Computed values

crystal & symmetry & case & functional & N(EF) [states/(eV atom)] \\
\hline
molybdenum (Mo) & Im-3m, no. 229 & randomly placed Re atoms on Mo sites, c = 6.0/100 per lattice site & r²SCAN on PBEsol geometries & 0.57 \\
zirconium nitride (ZrN) & Fm-3m, no. 225 & randomly placed W atoms on Zr sites, defect-to-lattice-site ratio 12.0:100, corresponding to 24% of the zirconium positions & DFT-PBEsol & 0.31 \\